[SevenNet-l3i5 (machine-learned potential)] MgInAlO₄ (R3m): softest optical mode frequency at q = 0 (negative if unstable) = 115.4 cm⁻¹
[MACE-MPA-0 (machine-learned potential)] Ag₃Al₄ (R3m): softest optical mode frequency at q = 0 (negative if unstable) = 39.23 cm⁻¹
[DFT (PBEsol)] InAl₂PAs₂ (Cm): softest optical mode frequency at q = 0 (negative if unstable) = 68.00 cm⁻¹
[DFT (PBEsol)] YSc₂N₃ (Immm): softest optical mode frequency at q = 0 (negative if unstable) = 152.8 cm⁻¹
[SevenNet-0 (machine-learned potential)] Al₃PAs₂ (I4̄m2): softest optical mode frequency at q = 0 (negative if unstable) = 103.4 cm⁻¹
[DFT (PBE)] In₂TeSe (P4/mmm): softest optical mode frequency at q = 0 (negative if unstable) = -40.65 cm⁻¹
[DFT (PBEsol)] Al₅P₃As₂ (Imm2): softest optical mode frequency at q = 0 (negative if unstable) = 78.61 cm⁻¹
[DFT (PBE)] Ni₂PAsS₂ (P2₁): softest optical mode frequency at q = 0 (negative if unstable) = 124.7 cm⁻¹
[DFT (PBE)] MgCdZnO₃ (P3m1): softest optical mode frequency at q = 0 (negative if unstable) = 50.29 cm⁻¹
[DFT (PBEsol)] Li₄MgHg₂Ge (R3m): softest optical mode frequency at q = 0 (negative if unstable) = 47.12 cm⁻¹
[DFT (PBE)] Pd₂TeSe₃ (P2₁): softest optical mode frequency at q = 0 (negative if unstable) = 12.48 cm⁻¹
[SevenNet-l3i5 (machine-learned potential)] PtNiGeSi (P2₁/m): softest optical mode frequency at q = 0 (negative if unstable) = 66.37 cm⁻¹
[SevenNet-0 (machine-learned potential)] Co₂Pt₃Ni (C2/m): softest optical mode frequency at q = 0 (negative if unstable) = 53.31 cm⁻¹
[PET-OMat-S (machine-learned potential)] MnFeGe₂ (P2₁): softest optical mode frequency at q = 0 (negative if unstable) = 118.0 cm⁻¹
[PET-OMAD-S (machine-learned potential)] Mo₂Re (Fmmm): softest optical mode frequency at q = 0 (negative if unstable) = 108.5 cm⁻¹
[rev-vdW-DF2] BN (Fmm2), free-standing 2D crystal, 4-layer: softest optical mode frequency at q = 0 (negative if unstable) = -36.39 cm⁻¹
[PET-OMat-S (machine-learned potential)] Nb₂AsP (Cm): softest optical mode frequency at q = 0 (negative if unstable) = 135.6 cm⁻¹
[DFT (PBE)] WMoGe2Si2 (Cm): softest optical mode frequency at q = 0 (negative if unstable) = 129.3 cm⁻¹
[DFT (PBE)] WMoSi₄ (Cmmm): softest optical mode frequency at q = 0 (negative if unstable) = 172.7 cm⁻¹
[DFT (PBE)] LaLuO₃ (P3m1): softest optical mode frequency at q = 0 (negative if unstable) = 93.94 cm⁻¹, relative permittivity ε_r (electronic contribution, averaged over directions) = 4.498, directionally averaged long-wavelength refractive index = 2.121, signed birefringence (n_ε − n_ω) = -0.043
[PET-OMat-S+D3(BJ) (machine-learned potential)] In₆Se₅S (Cm): softest optical mode frequency at q = 0 (negative if unstable) = 25.23 cm⁻¹
[DFT (PBEsol)] CdInAlO4 (R3m): softest optical mode frequency at q = 0 (negative if unstable) = 68.10 cm⁻¹
[MACE-MPA-0 (machine-learned potential)] FeCo₂Pt₃ (P4/mmm): softest optical mode frequency at q = 0 (negative if unstable) = 69.12 cm⁻¹
[PET-OMat-S (machine-learned potential)] GeBi₂Se₂Te₂ (R3̄m): softest optical mode frequency at q = 0 (negative if unstable) = 33.08 cm⁻¹
[PET-MAD-S 1.6 (machine-learned potential)] Au₃CuSn₄ (C2/m): softest optical mode frequency at q = 0 (negative if unstable) = 38.68 cm⁻¹
[DFT (PBEsol)] Li₂ScInO₄ (I4̄m2): softest optical mode frequency at q = 0 (negative if unstable) = 129.5 cm⁻¹, relative permittivity ε_r (electronic contribution, averaged over directions) = 4.308, directionally averaged long-wavelength refractive index = 2.075, signed birefringence (n_ε − n_ω) = -0.007
[MACE-MPA-0 (machine-learned potential)] NbRu2Al (P4/mmm): softest optical mode frequency at q = 0 (negative if unstable) = 151.8 cm⁻¹
[PET-OMat-S (machine-learned potential)] MgHf₂N₃I (P4/mmm): softest optical mode frequency at q = 0 (negative if unstable) = 39.32 cm⁻¹
[PET-MAD-S 1.6+D3(BJ) (machine-learned potential)] InGaSe₂ (R3m): softest optical mode frequency at q = 0 (negative if unstable) = 45.70 cm⁻¹
[DFT (PBE)] In2GaPAs2 (P3m1): softest optical mode frequency at q = 0 (negative if unstable) = 41.03 cm⁻¹
[PET-OMat-S (machine-learned potential)] AuAgIn (F4̄3m): softest optical mode frequency at q = 0 (negative if unstable) = 95.81 cm⁻¹
[PET-MAD-S 1.6 (machine-learned potential)] HfNbC₂ (P6̄m2): softest optical mode frequency at q = 0 (negative if unstable) = 158.5 cm⁻¹